First-principles data

| compound | case | theory | remark | top-minus-bottom electron barrier asymmetry at D = 0, expressed as a voltage [V] |
|---|---|---|---|---|
| short-circuited TiN(111)/Al0.67Sc0.33N(0001)/TiN(111) capacitor with a wurtzite film and Ti-terminated electrodes | 8 cation planes thick, ordered alloy with zigzag chains of the rarer cation, rock-salt TiN strained to fit the film, abrupt single-domain model, with 1 N removed and 1 O added for each outermost cation at its top interface | r²SCAN+rVV10 | not checked against measurements; the electrode is strained by up to 5.6%; a band edge is near the Fermi level in r2SCAN+rVV10, so carriers may spill into the film; such voltages were far off in lab checks, mostly with the wrong sign | -0.55 |